With HSEsol, we obtain for ZnNiV2Ti2 [I-4m2] (remark: doubtful: the cell and its end members may not have kept one structure) an energy of mixing from Ti4NiZn and V4NiZn in the P4/mmm structure of 113.8 meV/atom. Calculations on TiV3NiZn [I4/mmm] with DFT (LDA) (remark: doubtful: it includes the strain energy of another functional's geometry) yield an energy of mixing from Ti4NiZn and V4NiZn in the P4/mmm structure of 46.05 meV/atom. With BEEF-vdW, we obtain for ZnNiVTi3 [Imm2] (remark: doubtful: the cell and its end members may not have kept one structure) an energy of mixing from Ti4NiZn and V4NiZn in the P4/mmm structure of 46.32 meV/atom.